Simulation summary

1. NaNi2BeAs (space group P4/nmm): r²SCAN+rVV10 (remark: the magnetic order is undecided) highest magnetic moment on any atom 0.29 Bohr magnetons, Js 0.00 T, spin polarization ratio at the Fermi energy (absolute value) 0.0 %, energy of the lowest non-ferromagnetic order relative to the ferromagnetic state -2 meV per magnetic atom
2. MnGd2Cl (space group P63/mmc): DFT-PBE highest magnetic moment on any atom 7.14 Bohr magnetons, Js 1.63 T, spin polarization ratio at the Fermi energy (absolute value) 34 %, energy of the lowest non-ferromagnetic order relative to the ferromagnetic state -1 meV per magnetic atom